First-principles data

We ran r2SCAN on Ba2MgPtAu (P4/nmm) and found that its Bader partial charge averaged over Ba sites is 1.23 e, its Bader partial charge averaged over Mg sites is 1.42 e, its Bader partial charge averaged over Pt sites is -1.51 e and its Bader partial charge averaged over Au sites is -2.36 e. We ran r2SCAN on Pt2AgGa2 (P4/mbm) and found that its Bader partial charge averaged over Pt sites is -0.88 e, its Bader partial charge averaged over Ag sites is 0.16 e and its Bader partial charge averaged over Ga sites is 0.80 e.